Computed values

When a neutral Nb vacancy (site 1 of 5) in Nb14MoRh (P4/mmm) (32-atom cell) is calculated with r²SCAN, the mean outward relaxation of the nearest neighbours around the defect is -0.090 Å and the maximum displacement of a host atom from its unrelaxed position is 0.090 Å.
We ran r²SCAN on a neutral vacant iron site in Fe₃RuTa₂ (P6₃/mmc) (36-atom simulation cell) and found that its mean outward relaxation of the nearest neighbours around the defect is -0.039 Å and its maximum displacement of a host atom from its unrelaxed position is 0.178 Å.